crystal; space group; case; method; calculated electronic band gap [eV]
orthorhombic Ge1 O8 Zr3; Immm; uniaxial strain ∥ [010]: +2%, transverse dimensions constant; DFT-PBE; 2.03